Computed values

LDA gives rhombohedral Mg4Au2Zn in R-3m, no. 166 a DOS near E_F (about ±0.4 eV) of 0.279 states/eV per atom.
r2SCAN predicts that Ba2Ir3O8 in C2/m (remark: doubtful: the average over energy may be far from the value at the Fermi level itself, and can even change the other way) has a DOS near E_F (about ±0.4 eV) of 0.439 states/eV per atom.
r2SCAN predicts that substitutional Sc on the Al site (Sc_Al) (6-fold site) in δ-Al3Ni2 (1 in every 18 substituted) has a DOS near E_F (about ±0.4 eV) of 0.287 states/eV per atom.
rMS-RPBEl predicts that orthorhombic Zr11TaCo2Ga4 in Amm2, no. 38 has a DOS near E_F (about ±0.4 eV) of 1.045 states/eV per atom.
r2SCAN gives Mg substituting for Co in Heusler FeCo2Ge in Fm-3m (1 in 16) a DOS near E_F (about ±0.4 eV) of 0.315 states/eV per atom, a net spin magnetisation per cell of 46.99 μ_B and a max. atomic spin moment m_s of 3.175 μ_B.
rev-vdW-DF2 gives a neutral vacant Ni site (Va_Ni) (5-fold site) in tetragonal Ni2HfGe2 in P4/nmm, no. 129 (simulation box of 40 atoms) a DOS near E_F (about ±0.4 eV) of 0.514 states/eV per atom.
BEEF-vdW gives rhombohedral B13C2 a DOS near E_F (about ±0.4 eV) of 0.223 states/eV per atom.
LDA predicts that tetragonal La4PSe2S in I4/mmm, no. 139 has a DOS near E_F (about ±0.4 eV) of 0.435 states/eV per atom.
r2SCAN gives substitutional Pd on the Ge site (Pd_Ge) in tetragonal Hf3Ge2 in P4/mbm, no. 127 (1 in every 12 substituted) a DOS near E_F (about ±0.4 eV) of 0.656 states/eV per atom.
PBEsol gives a nanosheet of VPdTe4 a DOS near E_F (about ±0.4 eV) of 0.666 states/eV per atom, a spin polarisation near the Fermi level of 15.77 % and a max. atomic spin moment m_s of 0.503 μ_B.
PBEsol predicts that a neutral La vacancy (8-fold site) in Mg3La4Zn in P4/mmm (32-atom cell) has a DOS near E_F (about ±0.4 eV) of 1.068 states/eV per atom.
rMS-RPBEl predicts that substitutional Ga on the Ge site (Ga_Ge) (site 3 of 4) in triclinic SnGe2Si4 in P1, no. 1 (1 in every 8 substituted) has a DOS near E_F (about ±0.4 eV) of 0.082 states/eV per atom.
r2SCAN predicts that Au substituting for Ir (14-fold site) in Zr3Ir4 in R-3 (1 in 16) has a DOS near E_F (about ±0.4 eV) of 0.542 states/eV per atom.
HISS predicts that substitutional Au on the Ag site (Au_Ag) in tetragonal Ca2Pd3AgAs4 in P-4m2, no. 115 (1 in every 4 substituted) has a DOS near E_F (about ±0.4 eV) of 0.279 states/eV per atom.
LAK gives substitutional Bi on the Pt site (Bi_Pt) in Cu3Au-type Pt3In (x_Bi = 16.7%) a DOS near E_F (about ±0.4 eV) of 0.417 states/eV per atom.
BEEF-vdW gives a neutral vacant Zn site (Va_Zn) (site 3 of 3) in orthorhombic MgPd6Zn5 in Cmmm, no. 65 (simulation box of 36 atoms) a DOS near E_F (about ±0.4 eV) of 0.242 states/eV per atom.
mBEEF predicts that substitutional Hf on the vanadium site (Hf_V) in cubic V6WSi in Pm-3, no. 200 (1 in every 24 substituted) has a DOS near E_F (about ±0.4 eV) of 0.940 states/eV per atom.
r2SCAN+SOC predicts that a neutral vacant F site (Va_F) in cubic AgTeF6 in Fm-3m, no. 225 (simulation box of 32 atoms) has a DOS near E_F (about ±0.4 eV) of 0.152 states/eV per atom.
r2SCAN gives rhombohedral MoNi2Si3 in R3m, no. 160 a DOS near E_F (about ±0.4 eV) of 0.446 states/eV per atom.
optB88-vdW gives a neutral vacant Zn site (Va_Zn) (site 3 of 3) in orthorhombic Sr4AuZn3 in Pmm2, no. 25 (simulation box of 32 atoms) a DOS near E_F (about ±0.4 eV) of 0.809 states/eV per atom.
r2SCAN gives tetragonal Rb3PtO4 in I4/mmm, no. 139 a DOS near E_F (about ±0.4 eV) of 0.953 states/eV per atom.
N12 predicts that a neutral Au-on-Rh antisite in YRhAu2 in I4/mmm (36-atom cell) has a DOS near E_F (about ±0.4 eV) of 0.325 states/eV per atom.
r2SCAN+D3(BJ)-ATM gives a neutral Zr vacancy (13-fold site) in Zr3S in P1 (32-atom cell) a DOS near E_F (about ±0.4 eV) of 0.764 states/eV per atom.
HSE06 gives substitutional Ge on the Si site (Ge_Si) in tetragonal Ir3Si in I4/mcm, no. 140 (x_Ge = 12.5%) a DOS near E_F (about ±0.4 eV) of 0.381 states/eV per atom.
LDA predicts that monoclinic Zr3GeSi in C2/m, no. 12 has a DOS near E_F (about ±0.4 eV) of 0.723 states/eV per atom.
r2SCAN predicts that substitutional Zn on the Pd site (Zn_Pd) in monoclinic YPdAs2 in C2/m, no. 12 (1 in every 8 substituted) (remark: doubtful: the cells may differ in a second way, such as a distortion that only some of them made, so their differences needn't come from the stated change) has a DOS near E_F (about ±0.4 eV) of 0.550 states/eV per atom.
r2SCAN+SOC gives substitutional Zr on the La site (Zr_La) in tetragonal CaLaPd5P2 in P4/mmm, no. 123 (1 in every 4 substituted) a DOS near E_F (about ±0.4 eV) of 0.274 states/eV per atom.
PBEsol predicts that TaTiV2Si2 in P4mm has a DOS near E_F (about ±0.4 eV) of 0.506 states/eV per atom.
HSE06 gives tetragonal LaRuIrAs2 in I-4m2, no. 119 a DOS near E_F (about ±0.4 eV) of 0.357 states/eV per atom.
PBEsol predicts that tetragonal ScAl2Si in I-4m2, no. 119 has a DOS near E_F (about ±0.4 eV) of 0.363 states/eV per atom.
optB88-vdW gives triclinic Mg5Ga4Al4 in P-1, no. 2 a DOS near E_F (about ±0.4 eV) of 0.387 states/eV per atom.
r2SCAN predicts that substitutional Co on the Pd site (Co_Pd) in trigonal Sr6PdZn in P-31c, no. 163 (1 in every 4 substituted) has a DOS near E_F (about ±0.4 eV) of 0.898 states/eV per atom.